Computed values

Q: What does r²SCAN give for V2PdAgS4 (P312)?
A: The mean density of states in a window of roughly ±0.4 eV centred on EF is 0.505 states/eV per atom.

Q: What does GGA-PBEsol give for VMnFeMg (P4/nmm) (remark: doubtful)?
A: The mean density of states in a window of roughly ±0.4 eV centred on EF is 0.959 states/eV per atom, the spin polarization ratio near the Fermi energy is -55.20 %, the largest local magnetic moment (spin contribution) is 1.585 Bohr magnetons and the relative energy E_rel (reference: F4̄3m ordering) is -93.35 meV/atom.

Task: estimate the GGA-PBEsol result for Mo2ZnO4 (Fd-3m) (+0.75% uniaxial strain along [110]).
Answer: mean density of states in a window of roughly ±0.4 eV centred on EF 0.492 states/eV per atom, ΔE vs. the undeformed cell 0.166 meV/atom and σ_uniaxial (tensile > 0) 0.752 GPa

Task: estimate the BEEF-vdW result for Ag₂C₃S₃ (#2) (with the lattice vectors of Cu₂C₃S₃).
Answer: mean density of states in a window of roughly ±0.4 eV centred on EF 0.197 states/eV per atom

Task: estimate the GFN1-xTB (tight binding) result for Zr4S5Se2Te (P3m1) (at 2 GPa) (remark: doubtful: it relaxed to a cell whose proportions differ from the given one's by over 8%).
Answer: mean density of states in a window of roughly ±0.4 eV centred on EF 0.885 states/eV per atom

Q: What does GFN1-xTB (tight binding) give for OTi₃ (#155) (P = 2 GPa)?
A: The mean density of states in a window of roughly ±0.4 eV centred on EF is 3.066 states/eV per atom.

Task: estimate the HSEsol result for Fe₁₃Ge₃ (#221) ([110] axis strained uniaxially by +1.5%).
Answer: mean density of states in a window of roughly ±0.4 eV centred on EF 0.328 states/eV per atom, spin polarization ratio near the Fermi energy -28.51 % and largest local magnetic moment (spin contribution) 3.056 Bohr magnetons

Task: estimate the GGA-PBEsol result for LiO₂Ta (#156) (P3m1 ordered phase, 25% dissimilar pairs).
Answer: mean density of states in a window of roughly ±0.4 eV centred on EF 0.283 states/eV per atom and relative energy E_rel (reference: P63/mmc ordering) 572.0 meV/atom

Q: What does DFT-LDA give for CoNi2Sb8 (P-1)?
A: The mean density of states in a window of roughly ±0.4 eV centred on EF is 0.483 states/eV per atom.

Q: What does GGA-PBEsol give for Au₆Bi₃SbSn₂ (#38) ([001] axis strained uniaxially by -1.6%)?
A: The mean density of states in a window of roughly ±0.4 eV centred on EF is 0.448 states/eV per atom, the ΔE vs. the undeformed cell is 3.395 meV/atom and the σ_uniaxial (tensile > 0) is -2.945 GPa.

Task: estimate the N12 result for Ge₄MoTaTi₄Zr₂ (#107).
Answer: mean density of states in a window of roughly ±0.4 eV centred on EF 0.739 states/eV per atom

Task: estimate the HSE result for Mg₄NiPtS₈ (#12) ([100] axis strained uniaxially by -1.6%) (remark: doubtful: the average over energy may be far from the value at the Fermi level itself, and can even change the other way).
Answer: mean density of states in a window of roughly ±0.4 eV centred on EF 0.158 states/eV per atom